Computed values

## V₅S₄(110) surface in I4/m, 6.3 Å thin film
AM05 results
work function φ: 3.42 eV